DFT results

harmonic transition-state theory on RPBE//rev-vdW-DF2 predicts that the dissociation of adsorbed N₂O into adsorbed NO and N on O-precovered Rh(111) (9.9 O atoms per nm²) (supercell area of 1.01 nm²) (remark: the barrier may be far too high, as the path may not begin at the reactant's lowest pose; the layer rearranges into a higher form than its reference, and a lower one may exist; the search may have missed a lower arrangement of the layer; the saddle is mainly another motion than the bond's breaking) has a log10(reaction probability per collision from the gas) at 300 °C, site blocking by the layer ignored of -20.3.